First-principles data

Calculations on ordered Ba$_{0.75}$Ca$_{0.25}$ (#225) (with the lattice vectors of Ba$_{3}$Sr) with DFT (r2SCAN) (remark: doubtful) yield an EPC constant λ of 0.365 and a mean free path l$_{e}$ of conduction electrons at 300 K of 3.908 nm.

With DFT-PBEsol, we obtain for VSi (P213) (on the lattice of WSi) an EPC constant λ of 0.347 and a mean free path l$_{e}$ of conduction electrons at 300 K of 4.647 nm.

With DFT (r2SCAN), we obtain for TaGeSi (#65) an EPC constant λ of 0.290 and a mean free path l$_{e}$ of conduction electrons at 300 K of 13.51 nm.

Calculations on NbRuRhPt (#47) (with the lattice vectors of MoRuRhPt) with DFT (r2SCAN) yield an EPC constant λ of 0.242 and a mean free path l$_{e}$ of conduction electrons at 300 K of 14.44 nm.

With DFT (r2SCAN), we obtain for Ti3Zn (Pm-3n) an EPC constant λ of 0.558 and a mean free path l$_{e}$ of conduction electrons at 300 K of 3.067 nm.

With DFT (r2SCAN), we obtain for Ti$_{2}$MoGeSi$_{5}$ (#5) an EPC constant λ of 0.263 and a mean free path l$_{e}$ of conduction electrons at 300 K of 13.49 nm.

With DFT-PBEsol, we obtain for Sc$_{2}$Ru$_{3}$Ga (#65) (with the lattice vectors of Sc$_{2}$Ru$_{3}$Sn) an EPC constant λ of 0.489 and a mean free path l$_{e}$ of conduction electrons at 300 K of 4.684 nm.

Calculations on ordered NiGa$_{0.5}$Al$_{0.5}$ (#225) with DFT-PBEsol yield an EPC constant λ of 0.359 and a mean free path l$_{e}$ of conduction electrons at 300 K of 13.42 nm.